Calculated properties

We ran PET-OMat-S (machine-learned potential) on a (110) slab of MnFe2Co (P4mm, #99) (7.9 Å film) and found that its E_surf is 2.4 J m-2.
We ran r2SCAN on Sn2Si5Ge7 (Imm2, #44) and found that its a is 4.034 Å, its cell length b is 28.34 Å and its unit cell dimension c is 5.688 Å.